Calculated properties

crystal  space group  system  method  remark  result  measured
tetragonal cupric oxide(101) surface  P4$_2$/mmc  film thickness 5.1 Å  WC  -  density of states within about 0.2 eV of the Fermi level 0.650 states/eV per atom  -
β-zirconium monosilicide  Cmcm  -  r2SCAN  -  density of states within about 0.4 eV of the Fermi level 0.321 states/eV per atom  -
tetragonal Sr$_2$CuO$_4$  I4/mmm  $\mathrm{N_{O}}$ (next to 1 Cu), 1-in-20 replacement  PBE  -  density of states within about 0.4 eV of the Fermi level 0.456 states/eV per atom  -
ordered In$_{0.5}$Ga$_{0.5}$Te$_{0.5}$Se$_{0.5}$  -  free-standing 2D crystal  PBE  doubtful: it includes the strain energy of another functional's geometry  energy of formation -0.40 eV per atom  -
HfZrO4  P21/c  -  r2SCAN  doubtful: it includes the strain energy of another functional's geometry  energy of formation -3.81 eV per atom  -
rhombohedral bismuth selenide  -  -  HSE06  -  calculated smallest direct gap 0.586 eV  band gap = 0.27 eV (tetradymite, 298 K)
B2 MgSc  Pm-3m  Cu substituting for Mg, 1 in 16  r2SCAN  -  lattice constant a 3.575 Å; mean distance from the doped site to its 8 nearest neighbours 2.927 Å; change in volume per atom -1.945 %  -
SrInSn  P63/mmc  -  r2SCAN  -  lattice constant a 4.817 Å; lattice constant c 18.88 Å; density 5.622 g/cm³; mean distance to the nearest neighbour 3.076 Å; mean distance from In to its 7 nearest neighbours 3.152 Å  -
LiCuCl2  P3m1  -  PET-OMAD-S (machine-learned potential)  -  lowest optical phonon at the zone centre (negative if imaginary) 42.02 cm⁻¹  -
tetragonal Hf$_3$CN$_2$  I4/mmm  -  PET-OMAD-S (machine-learned potential)  -  lowest optical phonon at the zone centre (negative if imaginary) 125.5 cm⁻¹  -
vacancy-ordered double perovskite cesium hexachlorostannate(111) surface  -  film thickness 17.9 Å  r2SCAN  -  surface energy 0.08 J/m²  -
trigonal Au$_2$Cu  P$\bar{3}$m1  -  PBE  -  lattice constant a 2.911 Å; lattice constant c 6.721 Å; density 15.40 g/cm³; mean distance to the nearest neighbour 2.696 Å; shortest distance between two atoms 2.696 Å  -